First-principles data

A (100) film of Y5P4S (about 9 Å thick ({310} on the underlying cubic axes), with Sc for the outermost Y) was studied in r²SCAN, where its density of states within about 0.2 eV of the Fermi level equals 0.251 states/eV per atom.
the (11-20) SrY2S3 surface (P-3m1, no. 164) (5.9 Å thin film) was studied in GGA-PBEsol, where its calculated band gap equals 0.00 eV.
RhCo (I4_1/amd, no. 141) was studied in r²SCAN, where its net magnetic moment equals 1.50 μB/atom.
Within HSE, a neutral vacant Pt site (VPt) (6-fold site) in MnPt3O6 (Cmmm, no. 65) (supercell of 30 atoms) (remark: not the ground state; doubtful: the result may have an error that comes from the set-up or the analysis) is found to have a largest spin moment on one atom of 3.869 μB.
PrTiGe (P4/nmm, no. 129) was studied in r²SCAN (remark: doubtful: the cell isn't fully relaxed), where its net magnetic moment equals 1.56 μB/atom.
Ag2Cu (C2/m, no. 12) was studied in HSE03, where its density of states within about 0.4 eV of the Fermi level equals 0.255 states/eV per atom.
Co substituting for As in Cu3AsS4 (P-43m) (1 in 4) was studied in r²SCAN, where its lattice constant a equals 5.223 Å, its mean distance from the doped site to its 4 nearest neighbours equals 2.136 Å and its change in volume per atom equals -2.067 %.
A neutral Cu vacancy in Pt2Pd9Cu (P4/mmm) (48-atom cell) was studied in r2SCAN+SOC, where its density of states within about 0.4 eV of the Fermi level equals 1.404 states/eV per atom.
Within TASK, the (110) Ag2Cr2SnS6 surface (C2/m, no. 12) (10.3 Å thin film) is found to have a largest spin moment on one atom of 3.300 μB.
Within HSE12s, Pt2Sn3 (P63/mmc) is found to have a density of states within about 0.4 eV of the Fermi level of 0.261 states/eV per atom.
Within PET-MAD-S 1.6 (machine-learned potential), a neutral Ca vacancy (4-fold site) in Ca5TaN4F2 (Amm2) (36-atom cell, from the pure elements) is found to have a formation energy of 0.28 eV.
the (010) Ti3Ru surface (Cmcm, no. 63) (4.4 Å thin film) was studied in HSE, where its calculated band gap equals 0.00 eV.